Simulation summary

Formula & Space group & Case & Theory & Remark & Result \\
\hline
monoclinic ZrO2 & P21/c & F on O's site next to interstitial F, charge -1, spin 1/2, on the O site with 3 Zr at a mean 2.09 Å, about C1 symmetry, nucleus: F with 3 Zr at 2.19 to 2.34 Å, 1 F at 2.27 Å and 1 O at 2.39 Å, part of the defect, 2.31 Å from the atom with the most spin & HSE & - & net spin on the atom (in its Voronoi cell) 0.015 electrons; net p spin on the atom (in its PAW sphere) 0.003 electrons \\
Ge-I & - & carbon–hydrogen defect pair (C$_{\mathrm{Ge}}$–H$_{\mathrm{i}}$), at the measured lattice, charge 0, spin 1/2, about C3v symmetry, nucleus: Ge with 4 Ge at 2.43 to 2.45 Å, 3.78 Å from the atom with the most spin, mean of 3 alike & DD-PBE0 on HSE06 geometries & - & net spin on the atom (in its Voronoi cell) 0.034 electrons \\
cubic InP & F-43m, #216 & phosphorus–phosphorus defect pair (P$_{\mathrm{In}}$–P$_{\mathrm{In}}$), charge +1, spin 1/2, about C1 symmetry, nucleus: In with 4 P at 2.54 to 2.59 Å, 6.42 Å from the atom with the most spin & HSE & this charge is never the stable one & net spin on the atom (in its Voronoi cell) 0.024 electrons; net s spin on the atom (in its PAW sphere) 0.007 electrons; net p spin on the atom (in its PAW sphere) 0.012 electrons; net d spin on the atom (in its PAW sphere) 0.004 electrons \\
wurtzite GaN & P6$_{3}$mc, #186 & lithium–phosphorus defect pair (Li$_{\mathrm{Ga}}$–P$_{\mathrm{N}}$), charge +1, spin 1/2, about C1 symmetry, nucleus: P with 1 N at 1.75 Å, 1 Li at 2.28 Å and 2 Ga at 2.32 to 2.33 Å, part of the defect and with the most spin & DD-PBE0 on HSE06 geometries & this charge is never the stable one & net spin on the atom (in its Voronoi cell) 0.454 electrons \\